Al(CH3)2 adsorbed on Al-terminated Al3Ta(110) precovered with 5.7 I per nm², surface cell area 1.4 nm²; rev-vdW-DF2 (remark: an adsorbed state may be short-lived); r(Al–C) within the adsorbate: 1.96 Å; r(C–H) within the adsorbate: 1.10 Å
hydrogenated silicon-rich silicon nitride (SRN, a-SiN:H, H atomic fraction 13%) represented by Si52N56H16, reaction Si-H + H2 → Si-H + H2 of one molecule with one Si-H bond, lowest located in a site search for this bond type; PBE0-D3(BJ) on r2SCAN+rVV10 geometries (remark: barely checked against measurements; the glass is a bond-switching model; probably about 0.2 eV too low, to judge by coupled cluster on molecules); TS energy (relative to the isolated molecule and bare glass): 1.77 eV
amorphous In-Zn oxide (In:Zn = 2:1), O atom (bonded to 3 In and 1 Zn; 2.90 Å from the defect) at an O vacancy (charge 0; the missing O was bonded to 3 In; nearest metals In at 1.7 Å, In at 2.3 Å, In at 2.5 Å, In at 3.0 Å and In at 3.2 Å); r2SCAN (remark: not checked against measurements; a learned potential made the glass; the structure isn't a minimum in HSE06; with the core hole its sign may differ); initial-state ΔBE(O 1s) vs. the O mean in the defect-free film: 0.57 eV; initial-state O 1s core-level binding energy shift relative to the same atom in the defect-free structure: 0.29 eV
amorphous oxide of Ga and Zn in the atomic ratio 1:1, O atom (bonded to 1 Ga and 3 Zn; 2.87 Å from the defect) at an O vacancy holding one H (charge +1; as H on metal; the missing O was bonded to 2 Ga and 1 Zn; nearest metals Ga at 1.8 Å, Zn at 2.1 Å, Ga at 2.8 Å, Zn at 2.9 Å and Ga at 3.2 Å); r2SCAN (remark: such values missed their lab check; a learned potential made the glass; the sign means little, as η is near 1); ¹⁷O quadrupolar coupling constant C_Q: -4.09 MHz; asymmetry η_Q of the quadrupole coupling tensor: 0.96
MnCl2(10-14) surface, reaction Mn* + 2 Cl* + 2 HI(g) → Mn vacancy + MnI2(g) + 2 HCl(g) at a top Mn atom (originally bonded to 5 Cl), 1.58 nm² surface cell; RPBE//r2SCAN+rVV10 (remark: r2SCAN+rVV10 missed its lab check on which materials etch); overall ΔE per removed atom: 0.84 eV
Si replacing Hf near the interface of an amorphous HfO2 layer on amorphous In3GaZn2O8, 1.5 Å into the amorphous HfO2 from interface 1, at a site bonded to 6 O, Fermi level at the VBM of amorphous In3GaZn2O8, against Si and hcp Hf; r2SCAN (remark: one site in one model; not checked against measurements); formation energy (q = 0): 3.91 eV
HfCp(NMe2)3 adsorbed on hydroxylated monoclinic ZrO2(-111), with 4.5 bridging OH per nm², coverage 0.75 per nm², intact; r2SCAN+rVV10 (remark: partly dissociated, with a bond stretched by over 18%; at best metastable, as a reacted form is lower in r2SCAN+rVV10; a bond of the surface opens); ΔE_vac on adsorption: 0.21 eV
uncovered (0001) face of ruthenium, band of the antisymmetric C-H stretch of CH3 bonded to Al (2 modes per cell) at the reacting site after the step AlMe2(OiPr) → AlMe(OiPr)* + Me*, cell area 1.0 nm²; r2SCAN+rVV10 (remark: the product may have lower forms); ⟨d⟩ of the stretching bonds: 1.095 Å; longitudinal Cartesian force constant between the bonded atoms: 29.9 eV/Å²
amorphous multicomponent oxide with In, Ga and Zn cations in a mole ratio of 3:1:1, O atom (of a hydroxyl; neighbours Ga at 1.96 Å (which has 6 O), In at 2.14 Å (5 O); H at 0.981 Å; 0.98 Å from the defect) at an O vacancy holding two H (charge +2; as one H on metal and a hydroxyl; the missing O was bonded to 2 In and 1 Ga; nearest metals Ga at 1.7 Å, In at 2.3 Å, In at 2.9 Å, In at 3.3 Å and Zn at 3.4 Å); HSE06 on r2SCAN geometries (remark: such values missed their lab check; a learned potential made the glass; includes a lasting rearrangement of the glass); ¹⁷O quadrupolar coupling constant C_Q: 6.65 MHz; asymmetry η_Q of the quadrupole coupling tensor: 0.64
w-AlN, substitutional germanium impurity at the aluminum site next to a nitrogen self-interstitial, charge +1, Cs symmetry, local vibrational mode: the only one, mainly a stretch of N-N; PBEsol at r2SCAN's lattice; mode frequency (harmonic): 1266 1/cm
Ge dangling bond bonded to two Si atoms and one Ge atom near the interface between SiO2 and fully relaxed Si0.75Ge0.25(001), 1.4 Å into the Si0.75Ge0.25 from interface 1, total charge +1, reaction: Ge-H + H in a bond of the channel → bare Ge + H2; r2SCAN + transition-state theory with a kT/h prefactor (remark: one path at one site in one model; the same calculation in HSE06 missed its lab check); log10 of the ZPE-corrected reverse rate constant in s⁻¹ at 125 °C: 3.7; log10 of the ZPE-corrected reverse rate constant in s⁻¹ at 400 °C: 7.7
cubic BAs in F-43m, #216, substitutional silicon impurity at the arsenic site next to a vacant boron site, energetically preferred configuration in each charge state; r2SCAN (remark: not checked against measurements); minimum eigenvalue of the elastic dipole tensor P(q = -1), electron chemical potential at the VBM (positive for a defect that expands the host): -10.5 eV; middle of the three eigenvalues of the elastic dipole P, charge state q = -1, Fermi level pinned at the VBM, P > 0 for expansion: -3.2 eV; largest elastic dipole eigenvalue at charge -1, Fermi energy at the valence-band maximum (positive if the lattice expands): 5.0 eV
a-InGaZnO4 surface at a coverage of 6.9 OH/nm², band of the N-H stretch of hydrogen-bonded NH bonded to C and Si (one mode per cell) at the reacting site before the step O-H* + O-SiH2(NHtBu)* → (O)2SiH2* + tBuNH2 (earlier: SiH2(NHtBu)2 binds at O-H and loses NHtBu as tBuNH2), cell area 1.2 nm²; r2SCAN+rVV10 (remark: such values missed their lab check in r2SCAN+rVV10; one small patch, and a learned potential made the glass; rough for a hydrogen-bonded group); band position with Morse anharmonic correction: 3138 1/cm
Si2CN4 in Aea2, #41, interstitial copper; r2SCAN (remark: the spin is unsure; a lower state may be missing); unpaired electron number in the q = +2 state: 1; unpaired electron number in the q = +1 state: 0.0; unpaired electron number in the q = -1 state: 0.0; unpaired electron number in the q = -2 state: 1; unpaired electron number in the q = -3 state: 0.0; local magnetic moment on the Cu atom in charge state +2, within its PAW sphere: 0.51 Bohr magnetons
restructured amorphous Si3N4 with fluorine and NH, one impact of a neutral 35 eV Ar atom, polar angle 0°, aim 0.1 Å from highest Si, trajectory clearing F at 0.6 Å above the top by 0.69 Å and Si at 0.8 Å below the top by 0.10 Å, T_slab = 0 K, depth origin at the host's highest atom, positive downward; r2SCAN molecular dynamics (remark: one trajectory, not a mean; a learned potential made the glass); depth of the projectile at t = 33.1 fs: -0.70 Å; depth of the projectile at t = 48.8 fs: -0.27 Å; depth of the projectile at t = 84.1 fs: -0.64 Å; depth of the projectile at t = 99.6 fs: -0.98 Å; depth of the projectile at t = 115.3 fs: -1.36 Å; depth of the projectile at t = 145.9 fs: -2.11 Å
RhSi in Pnma, #62, randomly located oxygen interstitial defects (O_i), 12.0 for every 100 atomic sites of the perfect crystal; r2SCAN on PBEsol geometries (remark: a cell changed shape, which a film might not allow); approximate relative contribution of silicon to the PDOS at E_F: 11 %; approximate relative contribution of rhodium to the PDOS at E_F: 85 %; approximate relative contribution of oxygen to the PDOS at E_F: 4 %
amorphous oxide of In and Ga in the atomic ratio 2:1, O atom (bonded to 1 In and 3 Ga; 2.95 Å from the defect) at an O vacancy (charge 0; the missing O was bonded to 2 In and 2 Ga; nearest metals Ga at 1.6 Å, In at 2.1 Å, Ga at 2.2 Å, In at 2.4 Å and Ga at 3.4 Å); r2SCAN (remark: not checked against measurements; a learned potential made the glass; the structure isn't a minimum in HSE06; with the core hole its sign may differ); initial-state ΔBE(O 1s) vs. the O mean in the defect-free film: -0.08 eV; initial-state O 1s core-level binding energy shift relative to the same atom in the defect-free structure: -0.08 eV
an extra F atom in amorphous Ta50C25N25, mean over cells; r2SCAN (remark: not checked against measurements; an unconverged hop may be higher; a learned potential made the glass); ZPVE correction to the permeation activation energy, F2 gas reference: 0.03 eV
the reaction AlH(CH3)2Cl* + NiCl* → Al(CH3)2Cl* + NiHCl* on Al-terminated NiAl(100); harmonic transition-state theory on RPBE//rev-vdW-DF2 (remark: further bonds break past the saddle); log10(k_rev/s⁻¹) at 300 °C, per site at unit coverages: 5.3
the aqueous cleavage of the Si-Cl bond of Si(SiH3)3-Cl (a cluster model of silicon after a halogen's etch) by water, 2 further explicit waters, in pure water, associative path; ωB97M-V/SMD//B3LYP-D4 (remark: this method missed its lab check); electronic part (gas phase) of the Gibbs activation barrier at 25 °C: 35.1 kJ/mol; solvation part of ΔG_act (continuum model, T = 25 °C): -58.3 kJ/mol; ΔZPE‡ at 25 °C: 4.5 kJ/mol; thermal enthalpy correction to ΔG‡ (excluding ZPE) at 25 °C: -5.1 kJ/mol; −TΔS‡ at 25 °C: 54.6 kJ/mol
alpha-quartz SiO2 in P3221, Ga on Si's site next to interstitial Li, charge -1, spin 1/2, about C1 symmetry, nucleus: Ga with 4 O at 1.85 to 2.11 Å, part of the defect and with the most spin; HSE06 (remark: this charge is never the stable one; the isotropic part lacks core polarization); A_iso(⁶⁹Ga): 4190 MHz; ⁶⁹Ga anisotropic hyperfine parameter b (A∥ = a + 2b): 57.5 MHz
amorphous indium gallium zinc oxide (In:Ga:Zn = 2:1:3 in atomic ratio) with interstitial oxygen, at a site where it rests at charge 0 as a peroxide ion, with O bonded to Zn at 2.01 Å, Ga at 2.13 Å, Zn at 2.39 Å, and O bonded to Zn at 1.98 Å, Zn at 2.09 Å, In at 2.50 Å; HSE06 (remark: a learned potential made the glass; not checked against measurements, and a related check on crystals missed; a single hole may be bound too weakly; one site in one model; includes a lasting rearrangement of the glass); effective electron–electron correlation energy U: -0.64 eV
IrAl in Pm-3m, #221, vacancy-mediated chromium diffusion, on the Ir sublattice, in a pair with one Ir vacancy; r2SCAN (remark: not checked against measurements; the ideal crystal is unstable in this method; an upper bound; activation energies built on it missed their lab check); activation energy for migration in three dimensions: 5.16 eV; highest transition-state energy among the impurity hops, referenced to the ground-state impurity–vacancy complex: 2.83 eV
the reaction SiH2Cl2* → SiH2Cl* + Cl* on Si-terminated Mo3Si(110) precovered with 14.8 F per nm², 1.35 nm² cell; harmonic transition-state theory on optB88-vdW//rev-vdW-DF2 (remark: the same calculation in rev-vdW-DF2 missed its lab check on clean surfaces' barriers; the layer has a lower arrangement that the search missed; the surface itself rearranges; counts from the reactant's rearranged layer; the top may be too high, as its layer is in a higher form than the reactant's; may include a further rebuilding of the surface); log10 of the reactive sticking coefficient at 300 °C, neglecting site blocking by the layer: -22.0
the second transition state in the aqueous cleavage of the Si-N bond of Si(NHSiH3)(NH2)2-NH2 (a cluster model of silicon nitride) by H2PO4⁻, 3 further explicit waters, etchant at 1 mol/L, associative path; at this point: Si-N breaks; B3LYP-D4/C-PCM; Si-N bond distance (bond to the leaving group): 2.678 Å; modulus of the imaginary frequency ω_i: 118 1/cm
bare Rh(111), ordered monolayer of the amine C10H6F17N (R-NH2 → RNH2*, R = 1H,1H,2H,2H-perfluorodecyl), 2.68 molecules per nm², 1 per cell; rev-vdW-DF2 (remark: this kind of calculation missed its lab check; such changes were mostly too negative); work-function modification Δϕ due to the coating: -1.42 eV
TaN in P-6m2, free-standing 0.72 nm thick (0001) film, 5 atomic layers, both faces Ta-terminated, with 6.7 F atoms/nm² adsorbed in an ordered layer on the top face, 300 K, current along [1-100]; RPBE on rescaled r2SCAN geometries (remark: not checked against measurements; functionals differ widely on its moments); Sharvin conductance per unit width: 4.67 G₀/nm; ballistic Landauer conductance per cross-sectional area G/A: 0.497 ×10¹⁵ S/m²; bulk-normalized ballistic conductance per area: 12.0; σ/σ_bulk in the constant relaxation time approximation with τ = τ_bulk: 10.5; G_bal/G_bal,clean along the same crystal direction: 0.573
amorphous Ga-Zn oxide (Ga:Zn = 1:2), Zn atom (neighbours O at 1.93 and 1.97 Å; H at 1.64 Å; nearest metal Zn at 2.78 Å; 1.58 Å from the defect) at an O vacancy holding one H (charge 0; as H on metal; the missing O was bonded to 4 Zn; nearest metals Zn at 1.5 Å, Zn at 1.6 Å, Zn at 1.8 Å, Zn at 2.4 Å and Zn at 3.5 Å); LAK on r2SCAN geometries (remark: a learned potential made the glass; this form is never the stable one in HSE06); integrated s spin density within the atom's PAW sphere: -0.007 electrons; α minus β p-electron population in the atom's PAW sphere: 0.029 electrons; net spin of d character in the atom's projector augmented-wave sphere: 0.017 electrons
clean GaAs (110), reaction Ga(CH3)3(g) → Ga(CH3)2* + CH3* (dissociative adsorption; Ga(CH3)2 goes to the Bi atom and CH3 to the Ga atom) at two bonded surface atoms (bare Ga and bare Bi), 1.35 nm² surface cell; transition-state theory on HSE06-D3(BJ)//r2SCAN+rVV10 (remark: r2SCAN+rVV10 missed its lab check on barriers; a barrierless path may exist); base-10 logarithm of the per-site rate (s⁻¹, per free site) of barrier crossing from the gas at 1 Torr and 400 °C: 3.0; base-10 logarithm of the per-site rate (s⁻¹, per free site) of barrier crossing from the gas at 1 Torr and 550 °C: 2.5; base-10 logarithm of the per-site rate (s⁻¹, per free site) of barrier crossing from the gas at 1 Torr and 700 °C: 2.1; log k (base 10, s⁻¹) referenced to the adsorbed state, T = 400 °C: 11.3; log k (base 10, s⁻¹) referenced to the adsorbed state, T = 550 °C: 11.6; log k (base 10, s⁻¹) referenced to the adsorbed state, T = 700 °C: 11.7
defect-free freestanding 1H-MoSe2 monolayer with one He atom on it, at the top of the permeation barrier; r2SCAN+rVV10; calculated E_LUMO − E_HOMO at Γ (81 sheet atoms per periodic cell): 0.86 eV
decomposition of CH3C(C)NCCHN* to CH3C(C)NC* + HCN* on the (110) face of CoAl terminated by both aluminum and cobalt and carrying 14.3 Al adatoms per square nanometer, surface cell area 0.91 nm²; harmonic transition-state theory on r2SCAN+rVV10//rev-vdW-DF2 (remark: the same calculation in rev-vdW-DF2 missed its lab check on clean surfaces' barriers; an adsorbed state may be short-lived; the barrier may be too high, as the path starts above the reactants' lowest state; the surface itself rearranges; the barrier may be too low, as DFT didn't follow the whole path; the slab's lower magnetic state isn't used); log10(k_1/s⁻¹), forward step, T = 200 °C: -4.0; log10(k_1/s⁻¹), forward step, T = 300 °C: -0.9; log10(k_1/s⁻¹), forward step, T = 400 °C: 1.3
parallel bilayer of H-WTe2 on SnS2 midway between AbC AbA and AbC BcB stacking, stacking notation starts at the bottom, capitals mark anions, common in-plane lattice imposed on the layers; rev-vdW-DF2 (remark: not checked against measurements; rough, as the gap is nearly or fully closed); ΔV (top vacuum − bottom vacuum): 386.4 mV